First-principles data

crystal & case & theory & remark & result \\
\hline
monoclinic (P21/c) Hf0.5Zr0.5O2 where Al and Ti occupy 6.25% and 3.12% of the cation sites and compensating vacancies occupy 1.56% of the O sites & fully relaxed, single Zr15Hf14Al2TiO63 SQS & hybrid DFT (HSE06) & not checked against measurements & shortest pseudocubic lattice parameter 5.121 Å; intermediate pseudocubic lattice constant 5.134 Å; pseudocubic long-axis length 5.317 Å \\
H3O⁺-assisted Si–O bond cleavage by H3PO4 in the low-k organosilicate cluster model Si(OSiH3)(CH3)2-OSiH3 in aqueous solution & 3 more waters included explicitly, 1 mol dm⁻³ etchant with its components already associated, proceeds associatively & PBE0-D3(BJ)/SMD//B3LYP-D4 & this method missed its lab check & Gibbs free energy barrier at 25 °C (largest rise from the reactants or any preceding minimum) 85.3 kJ/mol; log10 of the reaction rate per bond in 1/s from the Eyring equation at 25 °C with the preassociated etchant complex at 1 M -2.2 \\